intermetallic Sc2CuIn (space group P4/mmm)
functional: DFT (r2SCAN)
interband ε2 (3 eV): 12
interband ε2 (5 eV): 10

NbFe4Si2 (niobium iron silicide) (space group P4_2/mnm)
functional: DFT (r2SCAN)
states at the Fermi level per eV per atom of its element (Nb 4d): 1.05
states at the Fermi level per eV per atom of its element (Fe 3d): 0.81
states at the Fermi level per eV per atom of its element (Si 3p): 0.20

intermetallic Ti2Co2Ni (space group Cmcm)
functional: DFT (r2SCAN)
electrons per atom (filled shells, Ti 3d): 3.0
band centre from the Fermi level (filled shells, Ti 3d): -2.39 eV
electrons per atom (filled shells, Co 3d): 7.8
band centre from the Fermi level (filled shells, Co 3d): -2.61 eV
electrons per atom (filled shells, Ni 3d): 8.8
band centre from the Fermi level (filled shells, Ni 3d): -2.44 eV

wurtzite aluminium arsenide
functional: DFT (r2SCAN)
quadrupole coupling size (As): 5.79 MHz
highest NQR line (As): 2.89 MHz

intermetallic Ir2NbGa (space group P4/mmm)
functional: DFT (r2SCAN)
resistivity times mean free path along worst axis: 11.0 ×10⁻¹⁶ Ω m²

potassium hexachlorotechnetate(IV) (space group Fm-3m)
functional: r2SCAN+rVV10 shifted to the HSE06 gap
onset of direct absorption at 10 per μm: 3.51 eV
direct absorption at 589 nm: 0.00 per μm
efficiency of an ideal solar cell 0.5 μm thick by direct absorption: 1.0 %

Li4FeO4 (lithium iron oxide) (space group P-1)
functional: r2SCAN+U shifted to the HSE06 gap
refractive index at 589 nm (at 52° from a): 2.17
refractive index at 589 nm (at 38° from c): 2.46
refractive index at 589 nm (at 14° from b): 2.93

DyPt2Si2 (space group P4/nmm)
functional: DFT (r2SCAN)
mean Bader charge (Dy): 1.73 e
mean Bader charge (Pt): -1.86 e
mean Bader charge (Si): 1.00 e